At the HSE06 level, NiCa4 (space group Pm-3m) shows a ΔEf of -0.01 eV atom⁻¹.
According to PET-OMat-S (machine-learned potential), ScY3C2Se2 (space group P3m1) has a ΔEf of -1.19 eV atom⁻¹.